Simulation summary

Y2InN3 (P-3m1)
functional: LDA
effective mass of electrons: 0.40 m0

ordered Sn0.1Si0.4Ge0.5 (Cm)
functional: GFN1-xTB (tight binding)
remark: doubtful
effective mass of electrons: 0.34 m0

cubic BaO3Ti
functional: r2SCAN
effective mass of electrons: 0.62 m0
lab value: BaO3Ti (phase not stated): electron mass 10 m_e (smallest effective mass, slightly oxygen-deficient)

BaHf2O6Sr (Pmm2), at 3 GPa
functional: GLLB-SC
effective mass of electrons: 0.54 m0

BrClCs2I4Sn (I4mm)
functional: PBEsol
remark: doubtful: the gap is so narrow that the bands may be inverted
effective mass of electrons: 0.25 m0

HfO8Si3 (Immm), on the lattice of GeSi3O8
functional: PBEsol
effective mass of electrons: 0.73 m0

CsPt2Se3 (R-3m), on the lattice of CsPt2S3
functional: PBEsol
effective mass of electrons: 0.34 m0

GeO8Pb2Si (Pm)
functional: SCAN
effective mass of electrons: 0.28 m0

GeO2 (Cc), +1.5% biaxial strain in the (001) plane
functional: LDA
effective mass of electrons: 0.52 m0

cubic Ba2BiO6Ta
functional: PBEsol
effective mass of electrons: 0.69 m0

CaGaGeH (P3m1)
functional: revPBE
effective mass of electrons: 0.22 m0

ordered Cd0.75Zn0.25S (Pm), on the lattice of Cd3ZnSe4
functional: GLLB-SC
effective mass of electrons: 0.16 m0

Al4As3Sb (Cm), +1% biaxial strain in the (010) plane
functional: PBE
effective mass of electrons: 0.10 m0

CuPt-ordered GaP0.5As0.5 (R3m)
functional: PBEsol
effective mass of electrons: 0.08 m0

ordered Mg0.25Zn0.75O (Amm2), -3.6% biaxial strain in the (010) plane
functional: SCAN
effective mass of electrons: 0.26 m0

fluorite-type F2Mg
functional: PBEsol
effective mass of electrons: 0.49 m0